First-principles data

OH-terminated MgO(111) with a bridging OH density of 13.1 nm⁻², O atom (bonded to Mo; accepting an H bond from O; one of 2 alike) of intact adsorbed MoO2Cl2, coverage = 1.09/nm2 by r²SCAN+rVV10 (remark: a bond of the surface opens) → O–Mo bond length 1.70 Å, H-bond distance as acceptor, measured to the H on the donor O 1.91 Å, Δz above the uppermost heavy atom of the adsorbate-free surface 2.4 Å
OH-terminated m-HfO2(001) (7.6 bridging OH nm⁻²), O atom (bonded to Mo; accepting an H bond from O) of intact adsorbed MoO2Cl2, coverage = 0.95/nm2 by r²SCAN+rVV10 → O–Mo bond length 1.68 Å, H-bond distance as acceptor, measured to the H on the donor O 2.05 Å, Δz above the uppermost heavy atom of the adsorbate-free surface 2.4 Å